Calculations on Li₂MnCl₅ (Cm, no. 8) with r2SCAN+U yield a mh* (7° from c*) of 2.3 m_0, an effective mass of holes at 7° to the a-axis of 10 m_0 and a m*h,b of 12 m_0.
With r²SCAN, we obtain for SrZrP2 (R3m) a bare Drude plasma energy of 1.50 eV, a minimum principal-axis bare plasma energy ħω_p,min of 1.00 eV, an energy of the lowest plasmon mode of 15.58 eV, a fraction of incident sunlight absorbed by an opaque specimen of 60 %, a light transmittance τv of a 10 nm layer of 53 % and a spectral width of the hyperbolic regime of 0.03 eV.
With r2SCAN+rVV10, we obtain for K2SrI2Br2 (C2/m) a distance between the nearest strontium and bromine atoms of 3.05 Å, a distance between the nearest strontium and iodine atoms of 3.21 Å and a distance between the nearest potassium and bromine atoms of 3.36 Å.
Calculations on Hf2Au6In (C2/m) with r²SCAN yield a nearest-neighbour Au–Au distance of 2.87 Å, a distance between the nearest gold and indium atoms of 2.87 Å and a distance between the nearest hafnium and gold atoms of 2.89 Å.
With r2SCAN+rVV10, we obtain for C₅H₆Cl₂HgI₂N₂ (P1̄, no. 2) a Hg 5d electron count per atom (filled states) of 9.9, a centre of gravity of the occupied Hg 5d states with respect to the top of the valence band of -6.01 eV, a C 2p electron count per atom (filled states) of 2.7, a centre of gravity of the occupied C 2p states with respect to the top of the valence band of -5.64 eV, a N 2p electron count per atom (filled states) of 2.9 and a centre of gravity of the occupied N 2p states with respect to the top of the valence band of -6.30 eV.
With r2SCAN+U, we obtain for K₂VO(P₂O₇) (P4bm, no. 100) a mean Bader charge on potassium atoms of 0.89 e, a mean Bader charge on vanadium atoms of 2.16 e, a mean Bader charge on phosphorus atoms of 3.87 e and a mean Bader charge on oxygen atoms of -1.46 e.
With r²SCAN, we obtain for CmSbS (P4/nmm, no. 129) a nearest-neighbour distance d(Cm–S) of 2.80 Å and a nearest-neighbour Sb–Sb distance of 2.91 Å.
Calculations on YInCl4 (C2/c) with r2SCAN+rVV10 yield an Y 4d electron count per atom (filled states) of 1.6, an In 5s electron count per atom (filled states) of 1.9, a centre of gravity of the occupied In 5s states with respect to the top of the valence band of -1.73 eV, an In 5p electron count per atom (filled states) of 0.8, a Cl 3p electron count per atom (filled states) of 5.4 and a centre of gravity of the occupied Cl 3p states with respect to the top of the valence band of -2.73 eV.
With r2SCAN+U+rVV10, we obtain for Cs₂SrVCl₆ (Fm3̄m, no. 225) a me* of 2.00 m_0.
With r²SCAN, we obtain for Mo₂Co₃Ir₃ (Pm, no. 6) a stiffness coefficient c44 of 127 GPa, a stiffness coefficient c55 of 148 GPa, a stiffness coefficient c66 of 118 GPa, a stiffness coefficient c15 of 5.9 GPa, a stiffness coefficient c25 of 23.1 GPa and a stiffness coefficient c35 of -30.7 GPa.
With r²SCAN, we obtain for Ti2AgGa (P4/mmm) a N_3d(EF) of Ti in states/(eV·Ti atom) of 1.06, a N_4d(EF) of Ag in states/(eV·Ag atom) of 0.086, a N_4s(EF) of Ga in states/(eV·Ga atom) of 0.021 and a N_4p(EF) of Ga in states/(eV·Ga atom) of 0.14.
Calculations on KCeCuCl6 (C2/c) with r2SCAN+rVV10 yield a N_5d(EF) of Ce in states/(eV·Ce atom) of 0.041, a N_4f(EF) of Ce in states/(eV·Ce atom) of 4.91, a N_3d(EF) of Cu in states/(eV·Cu atom) of 2.99 and a N_3p(EF) of Cl in states/(eV·Cl atom) of 0.27.
Calculations on Rb2UHfO6 (Fm-3m) with r²SCAN yield an energy separation ΔE to the next valence band of 0.00 eV.
With r²SCAN, we obtain for V₂CoPt₃ (Cmmm, no. 65) (remark: metallic, and in good metals electrons carry most of the heat) a B/G ratio of 1.85, a longitudinal speed of sound of 5.01 km/s, a speed of sound (transverse waves) of 2.80 km/s, a vm of 3.12 km/s, a TD of 386 K and a minimum lattice thermal conductivity κ_min of 1.0 W m-1 K-1.
With r²SCAN, we obtain for PbGaTeO6 (P-31c) a plasma frequency ωp of 2.65 eV, a √⟨v_F²⟩ of 3.80 ×10⁵ m/s, a resistivity–mean free path product (ρλ) of 28.0 ×10⁻¹⁶ Ω m², a minimum plasma energy ħω_p of 2.36 eV, a maximum plasma energy ħω_p of 3.15 eV and a resistivity scaling figure of merit ρλ for the best axis of 21.1 ×10⁻¹⁶ Ω m².
With r²SCAN, we obtain for Fe₃Pt₄Cu₂ (C2/m, no. 12) a copper electric field gradient (Vzz) of 2.23 ×10²¹ V/m², a η of the EFG at Cu of 0.51, an abs(CQ) for Cu of 11.8 MHz and a highest zero-field quadrupole resonance frequency of the Cu nuclei of 6.17 MHz.
Calculations on LaMnPoO₆ (C2/c, no. 15) with r2SCAN+U yield a lanthanum electric field gradient (Vzz) of -10.0 ×10²¹ V/m², a η of the EFG at La of 0.33, an abs(CQ) for La of 49.9 MHz, a highest zero-field quadrupole resonance frequency of the La nuclei of 10.6 MHz, a manganese electric field gradient (Vzz) of -3.95 ×10²¹ V/m² and a η of the EFG at Mn of 0.27.
Calculations on Mg₄Rh (I4/m, no. 87) with r²SCAN yield an interband contribution to ε2 at 3 eV of 13 and an interband contribution to ε2 at 5 eV of 3.2.
With r²SCAN, we obtain for NbNi15Sn4 (P4/mmm) a Re εr at 633 nm wavelength of -10 and an imaginary relative permittivity (2nk) at 633 nm of 23.
Calculations on Co₂In₂O₇ (I4₁/amd, no. 141) with r2SCAN+U yield a stiffness coefficient c11 of 366 GPa, a stiffness coefficient c12 of 157 GPa, a stiffness coefficient c13 of 140 GPa, a stiffness coefficient c33 of 389 GPa, a stiffness coefficient c44 of 86.6 GPa and a stiffness coefficient c66 of 106 GPa.
Calculations on YZrFe₁₀ (Pmmm, no. 47) with r²SCAN yield a density of electronic states at εF of 0.57 per eV per atom.
Calculations on CuC₁₀O₂N₂H₈S₂ (P1̄, no. 2) with r2SCAN+rVV10 yield an avg. Bader vol. (N) of 9.2 Å³, an avg. Bader vol. (H) of 6.1 Å³, an avg. Bader vol. (Cu) of 12.0 Å³, an avg. Bader vol. (C) of 10.2 Å³, an avg. Bader vol. (O) of 14.0 Å³ and an avg. Bader vol. (S) of 27.3 Å³.
With r²SCAN, we obtain for TiPt₇ (I4/mmm, no. 139) an avg. Bader vol. (Ti) of 8.5 Å³ and an avg. Bader vol. (Pt) of 16.1 Å³.
With r²SCAN, we obtain for Zr₃Pd₄Cu₂ (C2/m, no. 12) a N_4d(EF) of Zr in states/(eV·Zr atom) of 0.70, a N_4d(EF) of Pd in states/(eV·Pd atom) of 0.094 and a N_3d(EF) of Cu in states/(eV·Cu atom) of 0.069.